Calculated properties

SevenNet-l3i5+D3(BJ) (machine-learned potential) gives a neutral Cs-on-Rb antisite (site 2 of 2) in CsRb4F5 (space group C2/m) (30-atom cell, from the pure elements) an E_form of 0.1 eV.

vdW-DF-cx gives a neutral O monovacancy (V(O)) (3-fold site) in trigonal BaFeS2O8 (space group #147) (36-atom cell, from the pure elements) (remark: doubtful: it includes the strain energy of another functional's geometry) an E_form of 2.7 eV.

rVV10 predicts that a neutral Se monovacancy (V(Se)) in trigonal NiSe (space group #164) (36-atom cell, Ni-rich) has an E_form of 1.9 eV.

BEEF-vdW predicts that a neutral I monovacancy (V(I)) (site 3 of 3) in orthorhombic ZrI2Cl (space group #38) (32-atom cell, from the pure elements) (remark: doubtful: it includes the strain energy of another functional's geometry) has an E_form of 3.0 eV.

DFT-PBEsol predicts that a neutral C monovacancy (V(C)) in hexagonal Ti4GeC2P (space group #187) (32-atom cell, from the pure elements) has an E_form of 2.8 eV.

DFT-HSE06 gives a neutral Al-on-Zr antisite (Al(Zr)) (15-fold site) in orthorhombic Zr3AlS (space group #63) (30-atom cell, from the pure elements) (remark: doubtful: it includes the strain energy of another functional's geometry) an E_form of 1.9 eV.

DFT-PBEsol predicts that neutral interstitial H (H(i)) in cubic TiNi4Au (space group #216) (24-atom cell, from the pure elements) has an E_form of 0.2 eV.

HSE06+D3(BJ) predicts that a neutral S vacancy (site 5 of 5) in Sn2Pt2S5Se3 (space group Pm) (24-atom cell, from the pure elements) (remark: doubtful: it includes the strain energy of another functional's geometry) has an E_form of 2.6 eV.